First-principles data

formula & theory & lattice contribution to the thermal conductivity along a at 300 K (Boltzmann transport, r2SCAN functional) [W m-1 K-1] & phonon thermal conductivity along b at 300 K from r²SCAN Boltzmann transport calculations [W m-1 K-1] & lattice contribution to the c-axis thermal conductivity at 300 K from Boltzmann transport theory at the r2SCAN level [W m-1 K-1] & phonon mean free path at 50% cumulative lattice thermal conductivity at 300 K (BTE, r2SCAN) [nm] & isotopically pure average lattice thermal conductivity at 300 K (r2SCAN, BTE) [W m-1 K-1] & τ$_{4ph}$⁻¹/τ$_{tot}$⁻¹ for heat-carrying modes (r2SCAN-BTE, T = 300 K) [%] & measured \\
\hline
monoclinic hafnium oxide & r²SCAN & 12.27 & 13.83 & 10.59 & 38.3 & 12.38 & 3.5 & thermal conductivity = 1.14 W/(m K) (monoclinic) \\